free-standing (110) slab of polar orthorhombic (Pca21) ZrO<sub>2</sub> with 8 cation layers, polar c axis, 2×1 supercell, clean surfaces by r²SCAN+rVV10 (remark: not checked against measurements) -> ⟨q<sub>Bader</sub>⟩ of cations in cation layer 1 (surface layer = 1, average of both faces) 2.59 e, ⟨q<sub>Bader</sub>⟩ of cations in cation layer 2 (surface layer = 1, average of both faces) 2.67 e, ⟨q<sub>Bader</sub>⟩ of cations in cation layer 3 (surface layer = 1, average of both faces) 2.68 e, ⟨q<sub>Bader</sub>⟩ of cations in cation layer 4 (surface layer = 1, average of both faces) 2.68 e